{"compound": "4H-carborundum", "space_group": "P63mc", "system": "pair made of antisite C on the Si sublattice and antisite Si on the C sublattice, 4H polytype, charge 0, Cs symmetry", "method": "PBEsol at r2SCAN's lattice", "average distance between the defect C atom and 3 neighboring C atoms [Å]": 1.639, "d(Si–C) at the defect [Å]": 1.852}